Computed values

Compound	Symmetry	System	Functional	Result
Au2CaGa3	P6/mmm	-	HSE12+SOC	calculated bandgap 0.00 eV
AuSn2	Pnnm	+3% biaxial strain in the (010) plane	DFT-r2SCAN	lowest optical phonon frequency at Γ (imaginary shown as negative) 44.68 cm-1